DFT results

r²SCAN gives a neutral interstitial B atom (B(i)) in Ta4Sr3O12 in Im-3 (38-site supercell) a density of states N(E) averaged over approximately E_F ± 0.4 eV of 0.154 states/eV per atom.